Simulation summary

P4/nmm LaOCl(001)/Fm3̄m PbS(100); r2SCAN+rVV10; interfacial work of separation: 0.424 J m-2; shortest interatomic distance across the interface: 2.99 Å; interface dipole barrier: 0.246 eV
Cd₂SnGeN₄ in I4̄, no. 82; r²SCAN; total magnetic moment per atom: 0.00 μB per atom
Ta5C4N in I4/m; r²SCAN; mass density: 14.54 g/cm³; energy relative to competing phases: 46 meV atom⁻¹; cohesive energy (E_coh): 8.28 eV/atom; density of states at the Fermi level: 0.31 per eV per atom
I4/mcm V₅Si₃(101)/4H SiC(101̄0); r2SCAN+rVV10 with HSE06 band edges (remark: this method failed a lab check: a barrier's change between two metals on one substrate); Schottky barrier height for electrons: 1.56 eV; Schottky barrier height for holes: 1.58 eV
Fm3̄m ScSe(100)/P6₃/m Nb₃Te₄(101̄0); r2SCAN+rVV10; shortest interatomic distance across the interface: 2.63 Å
Fm3̄m Pd(111)/P6₃/mmc Na₃Sb(0001); r2SCAN+rVV10 (remark: this method failed a lab check: work of separation); interfacial work of separation: 1.45 J m-2
CaSi/InAlAs₂(001); r2SCAN with HSE06 band edges (remark: this method failed a lab check: a barrier's change between two contacts on one III–V crystal; this method failed a lab check: a barrier's change between two nitrides or other such compounds on Si or Ge); Schottky barrier height for electrons: 0.0952 eV; Schottky barrier height for holes: 1.26 eV
In0.4375Ga0.5625As/In0.125Al0.875As0.625Sb0.375 on In0.82Al0.18As(001); HSE06 with spin–orbit coupling; CBO (In₀.₁₂₅Al₀.₈₇₅As₀.₆₂₅Sb₀.₃₇₅ − In₀.₄₃₇₅Ga₀.₅₆₂₅As): 0.965 eV; VBO (In₀.₄₃₇₅Ga₀.₅₆₂₅As − In₀.₁₂₅Al₀.₈₇₅As₀.₆₂₅Sb₀.₃₇₅): 0.128 eV; calculated energy gap of In₀.₄₃₇₅Ga₀.₅₆₂₅As: 0.358 eV; calculated energy gap of In₀.₁₂₅Al₀.₈₇₅As₀.₆₂₅Sb₀.₃₇₅: 1.45 eV
Tl₂Ga₄O₉ in P6₃/mcm, no. 193; an estimate of the branch point (r2SCAN+rVV10); E_BP − E_VBM: 2.25 eV
P3̄m1 MgO₂H₂(0001)/F4̄3m CdTe(110); r2SCAN+rVV10; interfacial work of separation: 0.176 J m-2; shortest interatomic distance across the interface: 2.76 Å; interface dipole barrier: -0.176 eV
Ge/Si₁₋ₓGeₓ (x = 0.25) interface grown on Si₀.₇₅Ge₀.₂₅(001); HSE06 with spin–orbit coupling; CBO (Si₀.₇₅Ge₀.₂₅ − Ge): -0.347 eV; VBO (Ge − Si₀.₇₅Ge₀.₂₅): 0.784 eV; calculated energy gap of Ge: 0.583 eV; calculated energy gap of Si₀.₇₅Ge₀.₂₅: 1.02 eV
Fm3̄m LiBr(110)/I4̄2d CuAlS₂(101) interface, coincidence cell 3; r2SCAN+rVV10 with HSE06 band edges; VBO (LiBr − CuAlS₂): -2.37 eV; CBO (LiBr − CuAlS₂): 0.626 eV